Within mBJ, the point defect Mo_Nb in AsNbPTa (Pc, #7) (site fraction 1/8) is found to have a calculated energy gap between occupied and unoccupied states of 0.000 eV.

The point defect Co_Cr in rhombohedral chromium(III) chloride (site fraction 1/8) was studied in r2SCAN+rVV10, where its calculated energy gap between occupied and unoccupied states equals 0.668 eV.